Simulation summary

crystal	symmetry	case	method	remark	result
gaseous CI3	-	name: triiodomethyl radical	binary-encounter-Bethe (BEB) theory on G0W0 levels//ωB97X-D3(BJ)	not checked against measurements	Maxwellian electron-impact ionization rate coefficient at Te = 2 eV 1.2e-15 m³/s; Maxwellian electron-impact ionization rate coefficient at Te = 3 eV 7.8e-15 m³/s; Maxwellian electron-impact ionization rate coefficient at Te = 5 eV 4.1e-14 m³/s; Maxwellian electron-impact ionization rate coefficient at Te = 10 eV 1.7e-13 m³/s
cubic NiSi2 (nickel disilicide)	Fm-3m	freestanding 1.24-nm-thick (111)-oriented thin film, 12-atomic-layer slab, Si-terminated on both sides, unrelaxed spacing of 0.78 Å to the subsurface Ni layer, ordered N adlayer (8 atoms/nm²) on the top surface, T = 300 K, transport along [10-1], projected onto atomic spheres	DFT-r2SCAN	the adsorbed layer is unstable against desorbing as molecules	proportion of the total ballistic conductance G_bal in atomic plane 12 from the top (a plane of silicon) 8.6 %
hydroxylated α-Al2O3(0001) (15.3 bridging OH/nm²)	-	band of the Al-O stretch of OH bonded to two Al (mixed with the bend of OH bonded to two Al; 3 modes per cell) at the reacting site after the step O-H* + MoCl5 → O-MoCl4* + HCl, lateral cell size 1.4 nm²	rev-vdW-DF2	such values missed their lab check in r2SCAN+rVV10; the product may have lower forms; less sure, as it couples to atoms that were held	intensity-weighted average harmonic wavenumber 705 cm^-1
a single Zr adatom on monolayer h-BN	-	-	rev-vdW-DF2	the same calculation in r2SCAN+rVV10 missed its lab check on barriers; a closer site of lower spin may have been missed	surface migration energy by the hopping mechanism, easiest direction 0.245 eV
silicon vacancy close to the interface between a SiO2 overlayer and 4H-SiC(1-100)	-	3-C, 1-O bonded site in 4H-SiC, 0.2 Å from interface 2	DFT-HSE06	one site in one model; the defect moves or rebonds away from this site; this method missed its lab check	trap energy ET − EV for the +2/+1 transition, with EV of 4H-SiC 1.08 eV; EC − ε(+2/+1) of 4H-SiC 2.05 eV; (+2/+1) charge transition level above the VBM of amorphous SiO2 3.58 eV; trap level (+2/+1) below EC of a-SiO2 3.89 eV; trap energy ET − EV for the +1/0 transition, with EV of 4H-SiC 1.74 eV; EC − ε(+1/0) of 4H-SiC 1.40 eV
a Si dangling bond (backed by one Ge, one O and one Si) near the interface of HfO2/SiO2 on Si0.5Ge0.5(001) strained to Si	-	0.7 Å into the Si0.5Ge0.5 from interface 1, the upper (001) face of Si0.5Ge0.5 against SiO2, total charge +1, reaction: Si-H + H in a bond of the channel → bare Si + H2	DFT-r2SCAN	one path at one site in one model; the same calculation in HSE06 missed its lab check	Ea (forward) 0.79 eV; reverse activation energy 0.72 eV; ΔE_rxn 0.06 eV
freestanding (010)-oriented HfO2 thin film 2 cation layers thick, cut from the ferroelectric orthorhombic Pca2_1 phase	-	polar along c, each face carrying 2 × 2 F in place of 2 O per 26 Å²	r²SCAN on r²SCAN+rVV10 geometries	not checked against measurements; it may have no barrier to the lower form; only metastable	surface energy σ (mean of both faces, relative to the crystal and free HF and H2O at 0 K) -0.99 J/m²; energy with respect to the bulk monoclinic (P21/c) phase and isolated HF and H2O molecules at 0 K -755.9 meV per cation
non-crystalline Al2SiO5	-	reaction Si-O + H2 → Si-H + H-O of one molecule with one Si-O bond, at one 1.61 Å bond selected for low product energy, attacked Si coordinated by 4 O, leaving O by 1 Si and 1 Al, Si–O–Al angle 113°	r²SCAN on r²SCAN+rVV10 geometries	not checked against measurements; a learned potential made the glass; other bonds change too; the search is unsure in glasses with a metal	initial-state energy (molecule next to the bond) referenced to the free gas and the bare glass -0.07 eV
aqueous cleavage of the Si-O bond of Si(CH3)2-O in the ring Si(CH3)2O(SiH2O)2 (a cluster model of a low-k organosilicate) by H3PO4	-	reactants plus 3 explicit H2O, etchant conc. 1 M, direct non-adduct route	ωB97M-V/C-PCM//B3LYP-D4	this method missed its lab check	Gibbs energy change ΔG for forming the prereaction complex from the separated reactants at 25 °C 35.4 kJ mol⁻¹; Gibbs energy at 25 °C of the activated complex (forming Si···O, breaking Si···O, transfer of 3 H) minus that of the isolated reactants 110.2 kJ mol⁻¹; Gibbs free energy of the product complex relative to the separated reactants at 25 °C 6.6 kJ mol⁻¹
diamond cubic Si	Fd-3m	Sn on Si's site next to interstitial F, net spin 0 μB at charge +1 and 1 μB at charge 0, in a metastable form at charge +1	DFT-HSE06	it has rearranged away from the named sites; one charge is never the lowest (negative U); the pair isn't bound at some charges; from an extrapolated curve; such values missed their lab check	E(q = 0, Req of q = +1) − E(q = 0, Req of q = 0) 0.09 eV; Huang–Rhys factor in charge state 0, starting from the geometry of charge state +1 8.6
amorphous SiO2 slab bearing 4.1 OH per square nanometer of surface	-	band of the Si-O stretch of OH bonded to Si (the higher in wavenumber of 2 such; 2 modes per cell) at the reacting site after the step O-H* + SiMe3(NMe2) → O-SiMe2(NMe2)* + CH4, lateral cell size 1.5 nm²	r²SCAN+rVV10	such values missed their lab check in r2SCAN+rVV10; one small patch, and a learned potential made the glass; noisy force constants; the product may have lower forms	min. harmonic freq. in the band 983 cm^-1; highest harmonic frequency in the band 1009 cm^-1; harmonic vibrational wavenumber for light polarised along the surface normal 1005 cm^-1; IR frequency in the harmonic approximation, with the E-field along the surface 983 cm^-1
amorphous In-Ga-O with In:Ga = 1:2	-	O atom (of those within 4 Å) whose 1s level changes most at an O vacancy holding two H (charge 0)	LAK on r²SCAN geometries	such values missed their lab check; a learned potential made the glass; some sites include a lasting rearrangement of the glass	average absolute ¹⁷O quadrupole coupling constant C_Q for 8 sites 4.04 MHz; smallest magnitude of C_Q = e²qQ/h for ¹⁷O among 8 sites 2.21 MHz; unsigned ¹⁷O QCC (C_Q), max. over 8 sites 5.61 MHz; 1σ dispersion in the magnitude of C_Q (e²qQ/h) for ¹⁷O over 8 sites 1.20 MHz
cubic Nb (niobium metal)	Im-3m	S_Nb defect	DFT-r2SCAN	the same calculation in PBEsol missed its lab check	Ω_rel -3.6 Å3; minimum dE_f/dε over defect orientations for biaxial tensile strain in the (110) plane -16 meV/%; maximum dE_f/dε over defect orientations for biaxial tensile strain in the (110) plane 53 meV/%; strain derivative of the defect formation energy under uniaxial tension along [100] 12 meV/%
reaction Al(CH3CH(CH2)CH3)(Me-amd)* → Al(Me-amd)* + CH3CH(CH2)CH3* on Al/Cu-terminated η2-CuAl(001) (axes b < c < a)	-	Me-amd: N,N'-dimethylacetamidinate	RPBE//rev-vdW-DF2	a much lower path may exist	Ea from the adsorbed reactant 0.93 eV
amorphous InGaZnO_x (In/Ga/Zn molar ratio 1/4/1)	-	O atom (bonded to 1 In, 1 Ga and 2 Zn; 3.86 Å from the defect) at interstitial H (charge +1; as a hydroxyl; nearest metals Zn at 2.4 Å, In at 2.7 Å, In at 2.8 Å, Zn at 2.9 Å and Ga at 3.2 Å)	DFT-r2SCAN	such values missed their lab check; a learned potential made the glass	¹⁷O quadrupolar coupling constant C_Q 3.44 MHz; asymmetry ηQ of the quadrupole coupling tensor 0.80
reaction SiH3CH3* → CH3* + SiH3* on Si-terminated CoSi2(111) precovered with 4.0 (Cp) per nm²	-	simulation cell of 1.49 nm² in the surface plane	rev-vdW-DF2	this method missed its lab check on clean surfaces' barriers; the layer has a lower arrangement that the search missed; the barrier may be too high, as the path starts above the reactants' lowest state; a structure isn't fully relaxed; the barrier may be too low, as DFT didn't follow the whole path	Ea from the adsorbed reactant 2.69 eV; transition-state energy referenced to the vapor-phase reactant 2.34 eV
amorphous InGaZnO4 of low density (5.24 g/cm³)	-	O atom (neighbours Ga at 1.86 Å (which has 3 O), In at 2.12 Å (5 O), In at 2.19 Å (5 O); 3.13 Å from the defect) at an O vacancy (charge 0; the missing O was bonded to 1 In, 1 Ga and 2 Zn; nearest metals Ga at 1.5 Å, In at 1.9 Å, Zn at 2.4 Å, Zn at 2.5 Å and Zn at 3.6 Å), 1 eV broadening, energy scale calibrated to ZnO's measured peak	LAK with a full core hole on r²SCAN geometries	such values missed their lab check; a learned potential made the glass	O K-edge XANES onset energy at σ = 0.25 Mb 531.06 eV; centre of gravity of the oxygen K-edge X-ray absorption spectrum over 528–548 eV 538.12 eV; O K-edge XAS peak position (1st of 3 peaks) 533.8 eV; energy of the 2nd of 3 maxima in the oxygen K-edge X-ray absorption spectrum 535.9 eV; O K-edge XAS peak energy E_peak (3rd of 3) 541.1 eV
Ni(Me-amd)2 adsorbed on Ni/Si-terminated NiSi(111) precovered with 2.6 H per nm²	-	1.54 nm² cell, Me-amd: N,N'-dimethylacetamidinate	optB88-vdW//rev-vdW-DF2	the same calculation in rev-vdW-DF2 missed its lab check on clean surfaces	adsorption energy E_ads (negative = bound) -4.61 eV; coverage-induced change in adsorption energy from the clean surface (positive if weaker) 0.36 eV
wurtzite aluminum nitride	P63mc	Hf_Al–Ca_Al center, charge +1, spin 1/2, about C1 symmetry, nucleus: Al with 4 N at 1.85 to 1.90 Å, 1.9 Å from the atom with the most spin, the higher in isotropic coupling's size of 2 such	DFT-HSE06	the isotropic part lacks core polarization	smallest-magnitude principal component of A(²⁷Al) -26.8 MHz; intermediate-magnitude principal component of A(²⁷Al) -29.0 MHz; principal ²⁷Al hyperfine coupling of largest magnitude -29.7 MHz
amorphous In-Ga-O with In:Ga = 2:1	-	O atom (bonded to 3 In; 3.66 Å from the defect) at interstitial H (charge +1; as a hydroxyl; nearest metals In at 2.5 Å, In at 2.6 Å, In at 2.7 Å, In at 2.7 Å and Ga at 3.2 Å)	LAK on r²SCAN geometries	such values missed their lab check; a learned potential made the glass	¹⁷O quadrupolar coupling constant C_Q 4.85 MHz
ordered Hf0.5Zr0.5O2	Pc	Ti_Hf–Mg_Hf center, polar orthorhombic phase, Hf and Zr in alternate (001) planes, charge -1, spin 1/2, about C1 symmetry, nucleus: O with 1 Mg at 2.10 Å, 1 Hf at 2.28 Å and 1 Zr at 2.29 Å, with the most spin	r²SCAN on HSE06 geometries	this charge is never the stable one	¹⁷O NQCC -13.5 MHz; net unpaired spin inside the atomic Voronoi polyhedron 0.799 electrons
T-phase (P4mm) BaTiO3 (001) layer between two grounded Pt (001) contacts	-	17 cation planes thick, ending in BaO, fcc Pt strained to fit the film, abrupt single-domain model, with Pb in place of all the outermost cations at its top interface, at the top electrode	PBEsol with a finer k-mesh on r²SCAN+rVV10 geometries	the same calculation in r2SCAN+rVV10 missed its lab check; includes any change in the interface's bonding	n-type SBH difference between polarization states (away from minus toward the electrode) 0.26 eV
Nb in place of one Ti atom 1.0 Å below the Si-terminated C49-TiSi2(021) surface	-	axes a < c < b	rev-vdW-DF2	this method missed its lab check on pure metals; the real surface would probably be partly covered by its own adatoms	substitution energy of Nb for Ti relative to bulk Nb and bulk Ti 0.27 eV; ΔE_seg (this site minus the equivalent site at 4.5 Å depth) -0.04 eV
amorphous In-Zn-O with In:Zn = 1:2	-	O atom (bonded to 2 In and 1 Zn; 3.36 Å from the defect) at an O vacancy holding two H (charge 0; as two H on metals; the missing O was bonded to 1 In and 3 Zn; nearest metals Zn at 1.8 Å, In at 1.8 Å, Zn at 2.2 Å, Zn at 2.7 Å and In at 3.2 Å)	HSE06 on r²SCAN geometries	such values missed their lab check; a learned potential made the glass	¹⁷O quadrupolar coupling constant C_Q 5.17 MHz